compound & space group & case & method & remark & highest optical phonon frequency at Γ [cm⁻¹] \\
\hline
trigonal platinum diselenide (PtSe$_2$) & P$\bar{3}$m1, trigonal & on the lattice of PtS2 & LDA & without LO-TO splitting & 265 \\
tetragonal CoNiAl$_2$ & P4/mmm, tetragonal & - & PBEsol & without LO-TO splitting & 385 \\